KLa2NbO6 (C2/m), +3% (010) biaxial strain, out-of-plane dimension fixed / evGW0@r2SCAN / calculated minimum direct band gap 5.949 eV
Sr2AuBiO6 (C2/m), (010) plane strained biaxially by +0.8% / r2SCAN / maximum first-shell Bi–neighbour separation r_max 2.160 Å / out-of-plane strain normal to (010) -0.749 %
chalcopyrite CdGeAs2 (I-42d) / r2SCAN / maximum zone-centre vibrational frequency of the computational cell 261.8 cm^-1
BAl2N3 (Cc), +2% (100) biaxial strain, out-of-plane dimension fixed / PET-MAD-S 1.6 (machine-learned potential) / strain energy Es 12.53 meV/atom / mean biaxial stress (tension positive) 10.97 GPa
CaMgBiH (P4/nmm) / r2SCAN / conduction-band effective mass 0.35 m_0
Nb6Mo (C2/m) / PBEsol (remark: without LO-TO splitting) / highest-frequency Γ mode without LO–TO splitting 224 cm^-1
BeHgZn3S3Te2 (Cm) / r2SCAN+rVV10 / calculated minimum direct band gap 1.073 eV
Y2Pt2Ag (Immm) / PET-OMat-S (machine-learned potential) / lowest Γ-point phonon frequency excluding acoustic modes (imaginary reported as negative) 69.53 cm^-1
Ca3WO6 (P2_1/c), (100) plane strained biaxially by +2.4% / PET-OMat-S (machine-learned potential) / strain energy Es 10.39 meV/atom / mean biaxial stress (tension positive) 5.053 GPa
MgZrCuAg (F-43m) / EAM (force field) / polycrystalline longitudinal sound velocity 4.577 km s⁻¹ / shear sound speed (polycrystalline) 2.084 km s⁻¹ / θD from the mean sound velocity 266.1 K
Ca2CuO3 (Immm), under uniaxial strain of -3% in the [100] direction, other dimensions fixed / PBEsol / lowest Γ-point phonon frequency excluding acoustic modes (imaginary reported as negative) 161.8 cm^-1
AgSbTe (C2/m) / r2SCAN / lowest Γ-point phonon frequency excluding acoustic modes (imaginary reported as negative) 12.14 cm^-1
MgLaNi2Ge2 (P-3m1) / LDA / volume per atom 16.9 Å3/atom
AgCu2Sn (I-4m2) / r2SCAN / volume per atom 15.7 Å3/atom
CaMg2Se3 (P-3m1), in the CaMg2S3 lattice / HSE06 / calculated Eg 3.02 eV
AsSBr (P-1) / LDA (remark: doubtful) / conduction-band effective mass 0.37 m_0
CdZn3TeSSe2 (Amm2) / SevenNet-0 (machine-learned potential) (remark: without LO-TO splitting) / highest-frequency Γ mode without LO–TO splitting 223 cm^-1
HgBe3S2Te2 (P3m1) / r2SCAN+SOC / DOS within ~0.2 eV of EF 0.194 states/eV per atom
NbRu7 (Cmm2) / rMS-RPBEl / DOS within ~0.2 eV of EF 0.857 states/eV per atom
Cu2ZnGeS2Se2 (Fmm2) / PBEsol (remark: without LO-TO splitting) / highest-frequency Γ mode without LO–TO splitting 331 cm^-1
Cd4SSe3 (Pmn2_1), under 3 GPa / r2SCAN / volume per atom 26.6 Å3/atom
Mg4SnSiO8 (F-43m) / r2SCAN / volume per atom 10.4 Å3/atom
MnTe (Cmc21), +2.4% uniaxial strain along [100] / PBEsol / maximum first-shell Te–neighbour separation r_max 2.672 Å
Ti2Ni (I4/mcm) / r2SCAN / lowest Γ-point phonon frequency excluding acoustic modes (imaginary reported as negative) 131.3 cm^-1